Computed values

Within HSE06, Ti3SiN2 in No. 194 is found to have a density of states within about 0.4 eV of the Fermi energy of 0.296 states/eV per atom.